First-principles data

Formula	System	Functional	Remark	Result
intermediate of the gas-phase oxidative addition Ru(Me-amd)2(CO) + CH4 → RuH(Me-amd)2(CH3)(CO)	singlet, with both the old and the new bonds; Me-amd: N,N'-dimethylacetamidinate	ωB97X-D3(BJ)	-	entropy difference ΔS vs. free reactants (298 K, 1 bar) -128.9 J/(mol K); Hirshfeld partial charge summed over the first reactant's atoms -0.04 e
exit-channel complex of the gas-phase W(CH₃)₃Cl₃ + Al(CH₃)₃ → W(CH₃)₄Cl₂ + Al(CH₃)₂Cl ligand exchange	singlet	ωB97X-D3(BJ)	-	entropy difference ΔS vs. free reactants (298 K, 1 bar) -208.8 J/(mol K); internuclear distance R(Cl–Al) of the additional bond between the two reactant fragments 2.27 Å; Mayer bond order for the additional inter-reactant Cl-Al bond 0.66; Hirshfeld partial charge summed over the first reactant's atoms 0.09 e
reactant complex of the gas-phase reaction MoO2(acac)2 + cyclo[NHSiH2NHSiH2] → MoO2(NHSiH2NHSiH2OC(CH3)(CHC(O)(CH3)))(acac)	singlet; second reactant: a molecular model of a silazane ring of two Si; surface modeled: silicon nitride; acac: acetylacetonate	ωB97X-D3(BJ)	a structure keeps a stray imaginary mode	entropy difference ΔS vs. free reactants (298 K, 1 bar) -167.1 J/(mol K)
intermediate of the gas-phase oxidative addition Ru(cod)(CO)2 + HCl → RuH(cod)Cl(CO)2	singlet, with both the old and the new bonds; cod: 1,5-cyclooctadiene	ωB97X-D3(BJ)	-	entropy difference ΔS vs. free reactants (298 K, 1 bar) -141.9 J/(mol K); Hirshfeld partial charge summed over the first reactant's atoms 0.03 e